First-principles data

dissociative attachment process e + TaF2Cl2 → F⁻ + TaFCl2 in the gas phase
functional: CCSD(T)//ωB97X-D3(BJ)
remark: not checked against measurements; a ground state's spin is unsure
thermochemical threshold at 0 K: 2.43 eV

gas-phase dissociative ionization e⁻ + SnCl3(NHMe) → SnCl2(NHMe) + Cl⁺ + 2 e⁻
functional: B2GP-PLYP-D3(BJ)//ωB97X-D3(BJ)
remark: not checked against measurements
thermochemical threshold at 0 K: 16.35 eV

the gas-phase dissociative ionization e⁻ + 1-C4H8 → CH2CHCH2CH2⁺ (rearranged) + H + 2 e⁻, parent molecule: 1-butene
functional: PBE0-D3(BJ)//ωB97X-D3(BJ)
thermochemical threshold at 0 K: 10.79 eV

gas-phase dissociative ionization e⁻ + ZnMeF → ZnMe + F⁺ + 2 e⁻
functional: B2GP-PLYP-D3(BJ)//ωB97X-D3(BJ)
remark: not checked against measurements
thermochemical threshold at 0 K: 22.86 eV

dissociative electron ionisation of isolated Ga(NH3) (products: Ga⁺, NH3, 2 e⁻)
functional: PBE0-D3(BJ)//ωB97X-D3(BJ)
remark: not checked against measurements
thermochemical threshold at 0 K: 6.44 eV

gas-phase electron-impact dissociative ionization e + IrOF3 → IrF3⁺ + O + 2e
functional: ωB97M-V//ωB97X-D3(BJ)
remark: not checked against measurements; unsure, as CCSD(T) disagrees; includes a large, rough spin-orbit shift; a ground state's spin is unsure
thermochemical threshold at 0 K: 14.54 eV

the gas-phase dissociative ionization e⁻ + SnH2(AsH3) → SnH2 + AsH3⁺ + 2 e⁻
functional: r2SCAN-D4//ωB97X-D3(BJ)
remark: not checked against measurements
thermochemical threshold at 0 K: 10.31 eV

gas-phase dissociative electron attachment e⁻ + ZrCl3(Me-amd) → ZrCl3⁻ + Me-amd, Me-amd: N,N'-dimethylacetamidinato
functional: r2SCAN-D4//ωB97X-D3(BJ)
remark: not checked against measurements; a ground state's spin is unsure
thermochemical threshold at 0 K: 3.26 eV

the gas-phase ion-pair formation e⁻ + CoF4 → CoF3⁺ + F⁻ + e⁻
functional: ωB97M-V//ωB97X-D3(BJ)
remark: not checked against measurements; a ground state's spin is unsure
thermochemical threshold at 0 K: 11.51 eV

gas-phase dissociative ionization e⁻ + SbH2(OMe) → SbH(OMe) + H⁺ + 2 e⁻
functional: B2GP-PLYP-D3(BJ)//ωB97X-D3(BJ)
remark: not checked against measurements
thermochemical threshold at 0 K: 16.23 eV

the gas-phase dissociative electron attachment e⁻ + BH2(AsH3) → BH(AsH3)⁻ (rearranged) + H
functional: r2SCAN-D4//ωB97X-D3(BJ)
remark: not checked against measurements; the neutral has a lower form
thermochemical threshold at 0 K: 0.49 eV

electron-impact polar dissociation of AuCl gas to Cl⁻ + Au⁺
functional: r2SCAN-D4//ωB97X-D3(BJ)
remark: not checked against measurements
thermochemical threshold at 0 K: 9.08 eV

dissociative attachment of a free electron to SiH2(SH) (gas phase, products SiH(SH)⁻ and H)
functional: B2GP-PLYP-D3(BJ)//ωB97X-D3(BJ)
remark: not checked against measurements
thermochemical threshold at 0 K: 1.51 eV

gas-phase dissociative ionization e⁻ + Ir(allyl)(CO)2 → Ir(allyl)(CO) + CO⁺ + 2 e⁻
functional: B2GP-PLYP-D3(BJ)//ωB97X-D3(BJ)
remark: not checked against measurements
thermochemical threshold at 0 K: 16.64 eV

gas-phase dissociative ionization e⁻ + PhCOOH → Ph + HOCO⁺ + 2 e⁻, parent molecule: benzoic acid
functional: ωB97M-V//ωB97X-D3(BJ)
thermochemical threshold at 0 K: 12.63 eV

the gas-phase dissociative ionization e⁻ + RuO3F2 → RuO3F + F⁺ + 2 e⁻
functional: ωB97M-V//ωB97X-D3(BJ)
remark: not checked against measurements; the double hybrid and the other functionals disagree; spin-contaminated
thermochemical threshold at 0 K: 19.07 eV